DFT results

* cyclic adsorbate cyclo[CH2CH2CH2CH2CH2CH2] on a Mo(110) slab: rev-vdW-DF2 (remark: this method missed its lab check on binding energies) ΔG_ads (harmonic approximation, 200 °C, 10 Pa) 0.43 eV, ΔG_ads (harmonic approximation, 300 °C, 10 Pa) 0.65 eV, ΔG_ads (harmonic approximation, 400 °C, 10 Pa) 0.87 eV